Computed values

Q: What does LDA give for CdZnSSe (P3m1) (-2.25% biaxial strain in the (0001) plane) (remark: without LO-TO splitting)?
A: The highest optical phonon frequency at Γ is 297 cm⁻¹.